First-principles data

tetragonal KNa2O4P (#121); GGA-PBEsol; enthalpy of formation -2.26 eV atom⁻¹
orthorhombic GeHf2SiV2 (#63); MS1 (remark: doubtful: it includes the strain energy of another functional's geometry); enthalpy of formation -0.68 eV atom⁻¹
Ba2Ti2SnO8 (C2/m); HSE; enthalpy of formation -2.82 eV atom⁻¹
tetragonal C2LaMn (#76); r²SCAN; enthalpy of formation -0.36 eV atom⁻¹
tetragonal Ag2CaSnTe4 (#121); PET-OMAD-S (machine-learned potential); enthalpy of formation -0.38 eV atom⁻¹
tetragonal Co3Fe (#123); LDA (remark: doubtful: it includes the strain energy of another functional's geometry); enthalpy of formation 0.11 eV atom⁻¹
monoclinic AsCaCd (#12); OFR2; enthalpy of formation -0.79 eV atom⁻¹
Mn2Co3Al (Cmmm); GGA-PBEsol; enthalpy of formation -0.22 eV atom⁻¹
trigonal Al2Co2Si (#164); HSE; enthalpy of formation -0.33 eV atom⁻¹
monoclinic Au2Ti3V (#8); HSE; enthalpy of formation -0.20 eV atom⁻¹
pyrochlore Sc2Si2O7 (Fd-3m); rSCAN; enthalpy of formation -3.43 eV atom⁻¹
triclinic Al5Co2Ir2Ni (#2), P-1 ordered phase; SOGGA11 (remark: doubtful: it includes the strain energy of another functional's geometry); enthalpy of formation -0.75 eV atom⁻¹
hexagonal NiPdSiSr (#186); r²SCAN; enthalpy of formation -0.59 eV atom⁻¹
trigonal Hf3S4Te4V (#156); TPSS (remark: doubtful: it includes the strain energy of another functional's geometry); enthalpy of formation -1.07 eV atom⁻¹
rhombohedral Te6Ti3V (#148); PET-OMat-S (machine-learned potential); enthalpy of formation -0.65 eV atom⁻¹
tetragonal Ag5Li3 (#123); PET-MAD-S 1.6 (machine-learned potential); enthalpy of formation -0.04 eV atom⁻¹